RPBE//rev-vdW-DF2 gives the elementary reaction cyclo[C(CH₃)CH₂CH₂CH₂CH]_ads → cyclo[C(CH₃)CH₂CH₂CHCH]_ads + H_ads over Al-terminated D023-type ZrAl₃(110) (remark: not checked against measurements) an energy of reaction with all species adsorbed separately of 0.04 eV.
LDA gives a ZrSSe/PtSe₂ van der Waals bilayer midway between AbC AbC and AbC BcA stacking, upper ZrSSe layer with Se facing PtSe₂, S facing vacuum and Zr in between (site letters run upward, cations lowercase and anions uppercase, layers constrained to equal in-plane lattice constants) (remark: not checked against measurements; rough, as the gap is nearly or fully closed) a stacking energy relative to AbC AbC of 53.65 meV per unit cell, an interlayer spacing d (between the facing atomic planes) of 2.955 Å and a Δφ (electrostatic potential in vacuum, above minus below) of -28.9 mV.
r²SCAN ΔSCF on r²SCAN+rVV10 geometries gives a C atom (in C4H13N2Si; bonded to 3 H and N; one of 4 alike) of the adsorbed product of the step N-H* + SiH(NMe2)3 → N-SiH(NMe2)2* + HNMe2 on TiN(111), with a full layer of NH in the places of the next N (coverage 1.08 per nm²) (remark: not checked against measurements; an idealized termination; the product may have lower forms) an initial-state part of the C 1s shift (relative to C bonded to 3 H and N in gaseous SiH(NMe2)3, after adding the adsorbate-free surface's work function) of -0.23 eV.
harmonic transition-state theory on rev-vdW-DF2 gives C₂H₂(ads) → CHC(ads) + H(ads) on CoSi₂(110) with mixed Co/Si termination (remark: this method missed its lab check on barriers) a log10 kf(200 °C) in s⁻¹ of -4.1, a log10 kf(300 °C) in s⁻¹ of -1.0, a log10 kf(400 °C) in s⁻¹ of 1.2, a common logarithm of the rate constant of the back reaction in s⁻¹ per site, at 300 °C and unit coverages of 6.4 and a log10 of the probability of reaction per surface impingement from the gas at 300 °C of 0.0.
HSE06-D3(BJ)//r²SCAN+rVV10 with a ωB97M-V cluster correction predicts that the reaction Si-H* + Si(NMe2)4 → Si-Si(NMe2)3* + HNMe2 (ligand exchange on a hydrogen-ended surface) on dimerized silicon (100)-(2×1) with one Si–H bond per dimer atom (periodic cell with a 1.18 nm² cross section) (remark: not checked against measurements) has an E(pre-reaction complex) − E(surface) − E(gas-phase reactant) of -0.67 eV, a reaction energy with reactants and products at infinite separation of 0.08 eV, a ΔE (separated reactants → adsorbed products, before desorption) of -0.33 eV and a volatile by-product desorption energy of 0.40 eV.
r²SCAN predicts that cubic BN (F-43m) doped with Cd on 3.12% of the B sites (2.7×10²¹ cm⁻³) (periodic dopants in the neutral charge state, lattice vectors of the r2SCAN-relaxed undoped host, spin-orbit effects omitted) (remark: not checked against measurements) has a magnetic moment per dopant atom of 1 μB, a μ(Cd) of 0.14 μB and a moment carried by the atoms neighbouring cadmium of 0.46 μB.
r²SCAN+rVV10 predicts that the reaction Sr-O + NH3 → Sr-NH2 + H-O of one molecule with one Sr-O bond in amorphous SrTiO3 (at one 2.5 Å bond picked as typical, with the attacked Sr bonded to 8 O, and the leaving O to 1 Ti and 4 Sr at angles of 87°, 95°, 104° and 105° to the bond) (remark: a learned potential made the glass; other bonds change too; the attacked bond doesn't fully break) has a zero-point energy correction to the transition-state energy relative to the free gas and the empty glass of -0.04 eV and a ZPVE contribution to the reaction energy ΔEr (w.r.t. the gas-phase reactant and guest-free glass) of 0.11 eV.
r²SCAN+rVV10//rev-vdW-DF2 predicts that the elementary step SiH₂F* → SiH₂* + F* on the Si-terminated (210) surface of HfSi (cell with b < c < a) (remark: the same calculation in rev-vdW-DF2 missed its lab check) has an Ea from the adsorbed reactant of 0.43 eV.
HSE06 on r²SCAN geometries predicts that an In atom (with a share of the trapped electrons; neighbours O at 2.15, 2.17, 2.21 and 2.27 Å; nearest metal In at 3.02 Å; 1.74 Å from the defect) at an O vacancy holding one H (charge -1; as H on metal; the missing O was bonded to 4 In; nearest metals In at 1.7 Å, In at 2.3 Å, In at 2.4 Å, In at 2.7 Å and In at 3.2 Å) in a-In-Ga-O (cation ratio In:Ga = 3:1) (remark: such values missed their lab check, which had only other elements; a learned potential made the glass; it may ionize in a larger cell; metals trap two of the electrons, and in HSE06 such forms are almost never as stable as charge +1) has a ¹¹⁵In nuclear quadrupole coupling constant (C_Q) of -237 MHz and a η (EFG) of 0.69.
PBEsol gives Si on Mo's site in a stack of monoclinic HfO2(010) between Mo(110) electrodes (in the electrode's outer plane at interface 1, at a site bonded to 10 Mo + 1 O, 9.4×10¹³ per cm²) (remark: one site in one model; not checked against measurements) a formation energy at the electrode's Fermi level (against Si and bcc Mo) of -0.51 eV.
r²SCAN gives an In atom (bonded to 5 O; to 6 O without the defect; 2.44 Å from the defect) at an O vacancy (charge +2; the missing O was bonded to 2 In and 1 Ga; nearest metals Ga at 2.0 Å, In at 2.4 Å, In at 2.4 Å, Zn at 3.1 Å and Ga at 3.3 Å) in amorphous In-Ga-Zn oxide (In:Ga:Zn = 2:1:2) (remark: not checked against measurements; a learned potential made the glass; without the cell's charged background, about 0.2 eV higher per unit of positive charge; with the core hole its sign may differ) an initial-state contribution to the In 1s binding energy shift from the average over In atoms in the defect-free film of 0.46 eV and an In 1s binding energy shift in the initial-state approximation, relative to the same atom without the defect of 0.47 eV.
RPBE on r²SCAN geometries gives vacancy-mediated migration of Ge in TiC (space group Fm3̄m) (C-site substitutional–vacancy pair, vacancy also on the C site) (remark: not checked against measurements) a vacancy–solute binding energy, positive for attraction of 0.09 eV.
PBE0-D3(BJ) on r²SCAN+rVV10 geometries predicts that the reaction P-O + H2S → P-SH + H-O of one molecule with one P-O bond in borophosphosilicate glass with three B and two P to 14 Si (modelled as Si28B6P4O75) (at one 1.59 Å bond picked as typical, with the attacked P bonded to 4 O, and the leaving O to 1 P and 1 Si at an angle of 129° to the bond) (remark: not checked against measurements; the glass is a bond-switching model) has a pre-reactive complex energy relative to the separated reactants (free molecule and empty glass) of 0.38 eV.
LAK on r²SCAN geometries predicts that In-site-doped InN (P63mc, [Si]/([Si]+[In]) = 6.25%, N_Si = 2.0×10²¹ cm⁻³) (periodic dopants in the neutral charge state, lattice vectors of the r2SCAN-relaxed undoped host, spin-orbit effects omitted) (remark: not checked against measurements) has a doped-to-undoped band velocity ratio at the Fermi surface, corrected for supercell band folding of 0.92, a spectral weight of the band crossing EF after unfolding of 80 %, a Si character of the band at the Fermi surface of 2.7 % and a projected weight of the undoped band on the atom to be replaced, at the Fermi surface of 2.6 %.
r²SCAN predicts that a substrate-free layer, 1.49 nm thick, parallel to the (110) plane of AuAl₂ (space group Fm3̄m) (at 300 K, for charge transport in the [11̄0] direction in a slab of 7 atomic planes) (remark: not checked against measurements) has a width-normalized ballistic conductance at ΔEF = -0.2 eV of 13.2 G₀/nm, a width-normalized ballistic conductance at ΔEF = -0.1 eV of 13.2 G₀/nm, a width-normalized ballistic conductance at ΔEF = +0.1 eV of 12.8 G₀/nm and a width-normalized ballistic conductance at ΔEF = +0.2 eV of 11.9 G₀/nm.
PBEsol predicts that Sc-doped polar orthorhombic HfO₂ (Pca2₁) with Sc on 6.25% of cation sites and charge-compensating vacancies on 1.56% of O sites ((111) film, -1% biaxial strain, one Hf₃₀Sc₂O₆₃ SQS) (remark: not checked against measurements) has a calculated electronic band gap (counting any defect levels) of 3.5 eV.